PBEsol+SOC run on DyAgTe2 in P-42_1m, (100) facet, film thickness 3.5 Å finished: surface formation energy = 0.5 J m-2
PBEsol run on MgCd2ZnSe4 in P3m1, (11-20) surface, 6.3 Å film finished: surface formation energy = 0.4 J m-2
r²SCAN run on Pt3CuAl2 in P4/mmm, (110) facet, film thickness 4.0 Å finished: surface formation energy = 1.7 J m-2
r²SCAN run on In5N2P2Sb in I-4m2, (100) surface, 5.9 Å film (remark: doubtful: it includes the strain energy of another functional's geometry) finished: surface formation energy = 0.7 J m-2
r2SCAN+SOC run on Cu2I3 in Cc, (010) facet, film thickness 18.4 Å (remark: doubtful: it includes the strain energy of another functional's geometry) finished: surface formation energy = 0.1 J m-2
MACE-MPA-0 (machine-learned potential) run on MgB2S4 in I4/m, (100) facet, film thickness 13.5 Å finished: surface formation energy = 0.4 J m-2
r2SCAN+SOC run on RuBiAs in P2_1/c, (010) facet, film thickness 9.7 Å (remark: doubtful: it includes the strain energy of another functional's geometry) finished: surface formation energy = 0.9 J m-2
HSE06 run on FeCo3 in I4/mmm, (100) facet, film thickness 7.0 Å (remark: doubtful: it includes the strain energy of another functional's geometry) finished: surface formation energy = 1.9 J m-2